First-principles data

With ωB97X-D3(BJ), we obtain for the gas-phase silylation MoH2Cp2 + Si2Cl6 → MoH(SiCl3)Cp2 + SiHCl3 a Mo-Si distance (new bond in the first product) of 2.45 Å, a Mo-Si Mayer bond order (new bond in the first product) of 0.93, a Hirshfeld charge on the Mo in the first product of 0.32 e, a Si-H distance (new bond in the second product) of 1.47 Å, a Si-H Mayer bond order (new bond in the second product) of 0.94 and a Hirshfeld charge on the Si in the second product of 0.35 e.